Computed values

Y₃Ti₃Al₂C₂ (space group P4mm) ((100) in-plane biaxial strain of +4.5%) was studied in DFT-PBE, where its unit-cell parameter c equals 9.535 Å, its density ρ equals 4.064 g/cm³, its mean distance to the closest neighbouring atom equals 2.380 Å, its shortest Y–X distance (X in the first shell) equals 2.249 Å, its longest Y–X distance (X = first-shell neighbor) equals 2.377 Å and its strain perpendicular to the (100) plane equals -2.657 %.